r²SCAN predicts that oxygen interstitial near the heterointerface of an amorphous SiO2 film on amorphous InGaZnO4 (within amorphous SiO2, 1.8 Å off interface 1, attached to 2 Si in charge state q = +2, to 2 Si in charge state q = -2) (remark: one site in one model; includes a wider rearrangement of the stack; the defect moves or rebonds away from this site; not converged with the cell's size; an unsure charge correction; its depth differs with its charge; the same calculation in HSE06 missed its lab check) has a +2/0 CTL referenced to the VBM of amorphous InGaZnO4 of 0.23 eV.